Computed values

melt-quenched amorphous InGaZnO4 (quench rate 3 K/ps), In atom (bonded to 6 O; 3.44 Å from the defect) at an O vacancy (charge 0; the missing O was bonded to 3 Ga; nearest metals Ga at 1.7 Å, Ga at 1.9 Å, Ga at 2.4 Å, Ga at 2.8 Å and Zn at 3.3 Å)
functional: LAK on r2SCAN geometries
remark: such values missed their lab check, which had only other elements; a learned potential made the glass
¹¹⁵In quadrupolar coupling constant C_Q: 186 MHz